First-principles data

| Crystal | Space group | System | Functional | Result |
|---|---|---|---|---|
| Ni3 Pt1 | R3̄m, #166 | - | PBEsol+DMFT | largest lasting moment of a d shell in the paramagnet 0.408 μB; largest instantaneous moment of a d shell 1.060 μB; mass enhancement of the quasiparticles 2.397 |
| Ca4 O11 Ti4 | Pm, #6 | - | PBEsol+DMFT | largest lasting moment of a d shell in the paramagnet 0.144 μB; largest instantaneous moment of a d shell 1.246 μB |
| Co1 Li35 O36 | R3̄m, #166 | - | PBEsol+DMFT | largest lasting moment of a d shell in the paramagnet 1.922 μB; largest instantaneous moment of a d shell 1.965 μB |
| Co5Pt2 | C2/m | (001) surface, 11.4 Å film | PBEsol+DMFT | largest lasting moment of a d shell in the paramagnet 1.510 μB; largest instantaneous moment of a d shell 1.880 μB; mass enhancement of the quasiparticles 2.894 |
| Ni7 Ti1 | Fm3̄m, #225 | - | PBEsol+DMFT | largest lasting moment of a d shell in the paramagnet 0.257 μB; largest instantaneous moment of a d shell 1.613 μB |
| Al2 Ru3 Ta1 | P4/mmm, #123 | Hf substitutional on Ta, 1 in 4 | PBEsol+DMFT | largest lasting moment of a d shell in the paramagnet 0.057 μB; largest instantaneous moment of a d shell 1.444 μB |
| Fe5 Ga1 P1 | P4/mmm, #123 | Co substitutional on Fe (12-fold site), 1 in 20 | PBEsol+DMFT | largest lasting moment of a d shell in the paramagnet 2.123 μB; largest instantaneous moment of a d shell 2.479 μB |
| Fe10 Ga5 Sn1 | Immm, #71 | - | PBEsol+DMFT | largest lasting moment of a d shell in the paramagnet 1.845 μB; largest instantaneous moment of a d shell 2.349 μB |
| Co1 Cr1 Mn2 | Fm3̄m, #225 | Zn substitutional on Co, 1 in 8 | PBEsol+DMFT | largest lasting moment of a d shell in the paramagnet 3.107 μB; largest instantaneous moment of a d shell 3.397 μB |
| Mn3 Si1 (100) surface | Pmmn, #59 | 6.1 Å film | PBEsol+DMFT | largest lasting moment of a d shell in the paramagnet 1.879 μB; largest instantaneous moment of a d shell 2.659 μB |
| Be4FeSi | F-43m | - | PBEsol+DMFT | largest lasting moment of a d shell in the paramagnet 0.000 μB; largest instantaneous moment of a d shell 1.560 μB |
| WVS3Te | P3m1 | - | PBEsol+DMFT | largest lasting moment of a d shell in the paramagnet 0.672 μB; largest instantaneous moment of a d shell 1.919 μB |
| Fe4 Mn3 | I4/mmm, #139 | - | PBEsol+DMFT | largest lasting moment of a d shell in the paramagnet 2.194 μB; largest instantaneous moment of a d shell 2.829 μB |
| Ir1 La1 Ni2 | R3m, #160 | Fe substitutional on Ir, 1 in 8 | PBEsol+DMFT | largest lasting moment of a d shell in the paramagnet 2.321 μB; largest instantaneous moment of a d shell 2.594 μB |
| CrN2 | P63/mmc | neutral O interstitial, 54-atom cell | PBEsol+DMFT | largest lasting moment of a d shell in the paramagnet 0.084 μB; largest instantaneous moment of a d shell 1.837 μB |
| Al2 Cr1 Cu1 | P4/mmm, #123 | - | PBEsol+DMFT | largest lasting moment of a d shell in the paramagnet 1.764 μB; largest instantaneous moment of a d shell 2.555 μB |